First-principles data

ordered Hf0.5Ti0.5Al3 in P4/mmm, tetragonal by r²SCAN -> ΔE_f -0.42 eV/atom
ordered W0.75Mo0.25 in Fm-3m, cubic by r²SCAN -> ΔE_f 0.00 eV/atom
Hf4C3As in P63/mmc, hexagonal by r²SCAN -> ΔE_f -1.11 eV/atom
Ba2InO3Cl in P4/nmm, tetragonal by r²SCAN -> ΔE_f -2.59 eV/atom